First-principles data

Calculations on BaPtPb3 in I4mm with r2SCAN yield a real part of the dielectric function at 633 nm of -3.4 and an optical dielectric constant (imaginary part, 633 nm) of 23.

With r2SCAN, we obtain for LaAgAuSn in F-43m a real part of the dielectric function at 633 nm of -9.9 and an optical dielectric constant (imaginary part, 633 nm) of 9.7.

Calculations on HoPtSi in Pnma with r2SCAN yield a real part of the dielectric function at 633 nm of 2.0 and an optical dielectric constant (imaginary part, 633 nm) of 14.

With r2SCAN, we obtain for orthorhombic Mg$_2$CuAu$_5$ in Pbam, no. 55 a real part of the dielectric function at 633 nm of -12 and an optical dielectric constant (imaginary part, 633 nm) of 8.3.

Calculations on hexagonal ZrNbAlC in P6$_3$mc, no. 186 with r2SCAN yield a real part of the dielectric function at 633 nm of 5.8 and an optical dielectric constant (imaginary part, 633 nm) of 17.

Calculations on Y2Ir3CuSi4 in P-4m2 with r2SCAN yield a real part of the dielectric function at 633 nm of -8.1 and an optical dielectric constant (imaginary part, 633 nm) of 11.

Calculations on tetragonal LaAgInGa$_2$ in I-4m2, no. 119 with r2SCAN yield a real part of the dielectric function at 633 nm of 4.5 and an optical dielectric constant (imaginary part, 633 nm) of 22.

With r2SCAN, we obtain for tetragonal Sc$_3$Ru$_2$Ge in P4/mmm, no. 123 a real part of the dielectric function at 633 nm of -3.5 and an optical dielectric constant (imaginary part, 633 nm) of 19.

Calculations on orthorhombic Ba$_2$SiN$_2$ in Cmce, no. 64 with r2SCAN yield a real part of the dielectric function at 633 nm of 5.5 and an optical dielectric constant (imaginary part, 633 nm) of 2.8.

Calculations on tetragonal La$_2$AgIn$_7$ in P4mm, no. 99 with r2SCAN yield a real part of the dielectric function at 633 nm of -5.0 and an optical dielectric constant (imaginary part, 633 nm) of 28.

With r2SCAN, we obtain for Mg2Rh3Sb in Cmmm a real part of the dielectric function at 633 nm of 1.4 and an optical dielectric constant (imaginary part, 633 nm) of 16.

Calculations on tetragonal La$_4$Sn$_2$N in I4/mmm, no. 139 with r2SCAN yield a real part of the dielectric function at 633 nm of 5.9 and an optical dielectric constant (imaginary part, 633 nm) of 12.

With r2SCAN, we obtain for tetragonal TiPd$_6$Te in P4/mmm, no. 123 a real part of the dielectric function at 633 nm of 0.52 and an optical dielectric constant (imaginary part, 633 nm) of 31.

With r2SCAN, we obtain for V2MoCr2 in R-3m a real part of the dielectric function at 633 nm of 3.5 and an optical dielectric constant (imaginary part, 633 nm) of 33.

Calculations on PdPtAuBi in F-43m with r2SCAN yield a real part of the dielectric function at 633 nm of 3.1 and an optical dielectric constant (imaginary part, 633 nm) of 27.

With r2SCAN, we obtain for orthorhombic CaNi$_2$Cu$_{10}$ in Fmmm, no. 69 a real part of the dielectric function at 633 nm of -10 and an optical dielectric constant (imaginary part, 633 nm) of 15.

Calculations on orthorhombic ordered Zr$_{0.5}$Ti$_{0.5}$ in Amm2, no. 38 with r2SCAN yield a real part of the dielectric function at 633 nm of -2.3 and an optical dielectric constant (imaginary part, 633 nm) of 26.

Calculations on Sc2PtGa3 in Fmmm with r2SCAN yield a real part of the dielectric function at 633 nm of 2.9 and an optical dielectric constant (imaginary part, 633 nm) of 22.

With r2SCAN, we obtain for La2IrPt3Al4 in P-4m2 a real part of the dielectric function at 633 nm of -3.8 and an optical dielectric constant (imaginary part, 633 nm) of 15.

Calculations on monoclinic Y$_3$In$_2$Te$_6$ in C2/m, no. 12 with r2SCAN+rVV10 yield a real part of the dielectric function at 633 nm of 11 and an optical dielectric constant (imaginary part, 633 nm) of 3.2.

With r2SCAN, we obtain for PtCrO4 in I41md a real part of the dielectric function at 633 nm of 7.9 and an optical dielectric constant (imaginary part, 633 nm) of 2.0.

With r2SCAN, we obtain for tetragonal SrPd$_2$Ge$_2$ in P4/nmm, no. 129 a real part of the dielectric function at 633 nm of -11 and an optical dielectric constant (imaginary part, 633 nm) of 10.

Calculations on Tb4Sb3 in I-43d with r2SCAN+rVV10 yield a real part of the dielectric function at 633 nm of 2.2 and an optical dielectric constant (imaginary part, 633 nm) of 11.

Calculations on orthorhombic LaHfCu$_{10}$ in Pmmm, no. 47 with r2SCAN yield a real part of the dielectric function at 633 nm of -5.7 and an optical dielectric constant (imaginary part, 633 nm) of 12.